Computed values

At the DFT (PBEsol) level, an ordered alloy with Mg on 1 of 16 Si sites in Si in Fd-3m (neutral Si15Mg cell of symmetry F-43m) shows an average lattice parameter a referred to the host unit cell of 5.495 Å.